Relaxed structures from a DFT study of one impact of a neutral 25 eV Ar atom on hydroxylated monoclinic HfO2(-111), with 2.3 terminal OH and 2.3 bridging OH per nm², after adding 3.1 HF per nm²; incident along the normal, aimed at a point 0.1 Å from the highest Hf atom, on a line that passes 0.69 Å from F 0.3 Å above the top and 0.10 Å from Hf 1.6 Å below the top

They can include metastable forms, forms that only their symmetry keeps from distorting, and reference structures, such as a clean host or a free molecule. Many lattices were held, and may come from another functional. Learned potentials proposed many of the starting structures, and made any amorphous part.

A slab after an impact (3 F, 13 H, 48 Hf and 101 O atoms), relaxed in r2SCAN with the first 39 atoms held:
165
Lattice="11.8704 0 0 -4.9449 11.0328 0 0 0 28.5" pbc="T T F"
H 5.751 0.775 2.004
H 0.148 4.439 2
H 6.411 8.122 2.001
O 6.536 0.742 2.556
O 0.933 4.409 2.553
O 7.196 8.091 2.554
H 7.313 2.317 2.789
H 1.708 5.995 2.787
H -3.897 9.674 2.787
O 7.827 3.063 3.194
O 2.221 6.74 3.193
O -3.384 10.418 3.194
O 10.59 0.437 3.717
O 4.985 4.115 3.717
O -0.62 7.793 3.717
O 4.18 0.523 3.891
O -1.425 4.201 3.891
O 4.84 7.878 3.891
O 1.743 1.992 4.309
Hf 9.5 2.307 4.263
O 8.008 5.67 4.308
Hf 3.895 5.984 4.263
O 2.403 9.348 4.307
Hf -1.71 9.662 4.263
Hf 6.26 0.164 4.485
O 8.253 0.694 4.528
Hf 3.756 2.563 4.468
Hf 0.655 3.841 4.484
O 2.648 4.372 4.528
Hf -1.849 6.241 4.467
Hf 6.92 7.519 4.484
O -2.957 8.05 4.527
Hf 4.416 9.918 4.467
Hf 0.508 0.409 4.787
Hf 6.774 4.087 4.787
Hf 1.168 7.764 4.787
O 5.817 2.115 5.188
O 0.213 5.793 5.187
O 6.478 9.47 5.187
O -0.556 2.245 5.383
O 5.708 5.923 5.379
O 0.102 9.599 5.386
O 8.51 3.204 5.739
O 2.908 6.888 5.735
O -2.696 10.562 5.743
O 3.71 2.792 6.446
O -1.895 6.469 6.439
O 4.364 10.146 6.44
O 6.625 0.16 6.816
O 1.026 3.834 6.83
O 7.289 7.514 6.825
O 0.207 0.298 6.953
O 6.469 3.975 6.951
O 0.865 7.653 6.952
Hf 5.495 1.982 7.316
Hf -0.121 5.655 7.312
Hf 6.148 9.343 7.307
O 4.217 0.403 7.558
Hf -0.261 2.287 7.592
O -1.389 4.072 7.553
Hf 6 5.961 7.564
O 4.874 7.759 7.556
Hf 0.393 9.646 7.583
O 9.638 1.665 7.741
O 4.026 5.35 7.741
O -1.572 9.025 7.746
Hf 8.524 3.481 7.77
Hf 2.914 7.184 7.757
Hf -2.685 10.86 7.775
Hf 8.371 0.103 8.026
Hf 2.782 3.765 8.024
Hf -2.822 7.452 8.019
O 1.772 1.797 8.373
O 8.051 5.468 8.359
O 2.417 9.164 8.366
O 7.229 1.956 8.555
O 1.634 5.636 8.554
O -3.972 9.321 8.558
O 4.515 2.882 8.909
O -1.104 6.542 8.893
O 5.163 10.241 8.882
O -0.277 2.611 9.632
O 6 6.266 9.589
O 0.371 9.973 9.638
O 8.865 3.528 9.976
O 3.254 7.242 9.961
O -2.327 10.908 10.001
O -3.151 7.377 10.149
O 8.054 0.031 10.159
O 2.451 3.676 10.163
Hf 1.431 1.74 10.542
Hf 7.739 5.378 10.478
Hf 2.061 9.091 10.518
O 0.197 0.144 10.743
Hf 1.968 5.681 10.729
O 0.834 7.493 10.741
Hf 7.573 2.015 10.836
O 6.462 3.824 10.784
Hf -3.631 9.374 10.757
Hf 4.514 3.19 10.926
Hf -1.119 6.866 10.923
Hf 5.166 10.609 10.888
O 5.616 1.391 10.994
O 0.033 5.076 10.985
O 6.27 8.785 10.956
Hf 5.027 7.183 11.117
Hf -1.231 3.489 11.244
Hf -0.558 10.821 11.265
O 4.034 5.186 11.495
O 9.607 1.546 11.565
O -1.609 8.874 11.573
O 9.466 5.319 11.691
O 3.863 9.051 11.691
O 3.217 1.647 11.772
O 6.797 6.385 12.034
O 0.472 2.587 12.138
O 1.161 9.935 12.154
O 2.047 6.135 12.717
O 7.539 2.296 12.846
O -3.639 9.711 12.794
O 5.493 10.637 13.03
O -0.855 6.916 13.071
O 4.837 3.273 13.17
O 4.665 7.101 13.213
O 10.283 3.408 13.378
O -0.924 10.729 13.422
Hf 3.724 5.11 13.624
Hf 9.289 1.441 13.718
Hf -1.888 8.761 13.698
Hf 4.24 9.07 13.753
Hf 3.521 1.708 13.901
O 2.435 3.535 13.855
O 7.827 4.88 14.037
Hf -2.045 5.359 14.039
Hf 6.71 6.679 13.986
O 1.638 1.11 14.223
Hf 0.437 2.957 14.242
Hf 0.967 6.841 14.225
O -3.147 7.227 14.221
O 3.184 10.831 14.158
O 2.377 8.427 14.277
Hf 1.16 10.158 14.313
Hf -4.664 10.584 14.282
Hf 6.58 3.354 14.436
O 0.029 5.048 14.601
O 5.61 1.281 14.668
O 5.469 5.223 14.694
O 6.105 8.718 14.678
O 11.064 1.308 14.802
O -0.136 8.572 14.77
O 8.347 2.469 15.284
O 2.566 5.894 15.297
O -3.045 9.684 15.364
H 5.714 1.194 15.643
H 8.842 3.159 15.802
H 2.228 5.138 15.814
O 9.597 4.854 15.991
H -3.221 9.002 16.032
O 3.487 2.124 16.069
F 1.052 3.041 16.181
H 2.599 2.495 16.35
F 5.893 3.194 16.314
F 1.245 10.406 16.257
H 4.251 2.62 16.466
H -1.475 4.808 16.539
